ordered HfSe0.75S0.25Te, two-dimensional (2D) nanosheet
functional: HSE
remark: doubtful: it includes the strain energy of another functional's geometry
enthalpy of mixing from the two-dimensional end members HfSeTe and HfSTe of the same structure type: -2.307 meV/atom

ordered HfSe0.25S0.75Te, two-dimensional (2D) nanosheet
functional: HSE
remark: doubtful: it includes the strain energy of another functional's geometry
enthalpy of mixing from the two-dimensional end members HfSeTe and HfSTe of the same structure type: -2.482 meV/atom